Calculated properties

MgZnBr₄ [Cmmm, #65] by PBEsol+D3(BJ) => m_e* 0.25 m₀